First-principles data

At the DD-RSH-CAM level, Mg₂HgZnS₄ in Cm, #8 (biaxial ε∥ = -3%, (010) plane) shows a theoretical lowest direct band-gap energy E_dir of 3.071 eV and a 50th-percentile optical transition energy of 8.082 eV.

According to r2SCAN, MnFe₂MgN in P4/mmm, #123 (remark: doubtful: it relaxed to a cell whose proportions differ from the given one's by over 8%) has a lowest q = 0 optical phonon frequency ν_opt (minus sign if imaginary) of 137.7 cm-1.

According to PBEsol, RaCrS₂ in P4/nmm, #129 (biaxial ε∥ = +1.5%, (001) plane) has a theoretical Eg of 0.0 eV.

At the HSE06+D3(BJ) level, VPtSe₃Te in Cm, #8 (biaxial ε∥ = +3%, (100) plane) shows a max. atomic spin moment ms of 1.428 Bohr magnetons.

At the LDA level, C₃F₃BrN₂S₃ in P2₁/m, #11 shows a theoretical lowest direct band-gap energy E_dir of 1.655 eV.

At the GAM level, AlIn in Fdd2 shows a volume of 20 Å^3/atom.

At the HSE06 level, ZnAl₄As₄S in R3m, #160 (biaxial ε∥ = -1.2%, (0001) plane) shows a cell parameter a of 3.946 angstrom, a c of 48.98 angstrom, a calculated density of 3.810 g/cc, a mean nearest-neighbour distance of 2.396 angstrom, a minimum distance from Zn to its nearest neighbors of 2.415 angstrom and a longest center-to-vertex distance in the Zn coordination polyhedron of 2.436 angstrom.

At the MACE-MPA-0 (machine-learned potential) level, LiZrPdIn in P-43m shows a volume of 18 Å^3/atom.